DFT results

Compound & Symmetry & Case & Method & Lowest optical-branch frequency at the BZ center (negative for an imaginary mode) [cm^-1] \\
\hline
orthorhombic Sr2Au intermetallic & Pnnm & (010) in-plane biaxial strain of +2.4% & HSE06 & 15.43 \\